At the HSE06, with r2SCAN's spin-orbit correction level, AgCdGaTe3 (space group Cc) (wavelength: 980, thickness: 1000, diameter: 20, bias: 1, gap: HSE06, bands: hse06) shows a calculated absorber energy bandgap (E_g) in the photodiode of 0.90 eV.